* Zr2Pt2Ga in C2/c, (010) face, slab thickness = 8.4 Å: DFT-PBEsol E_surf 1.91 J/m²
* Y6CSe5 in C2/m, (010) face, slab thickness = 17.8 Å: DFT (LDA) (remark: doubtful: it includes the strain energy of another functional's geometry) E_surf 1.03 J/m²